First-principles data

Compound; Symmetry; Method; Magnetic energy difference ΔE = E_other − EFM (lowest-energy other order) [meV per magnetic atom]
Na2BiCu4O8; No. 13; DFT (r2SCAN); -24.1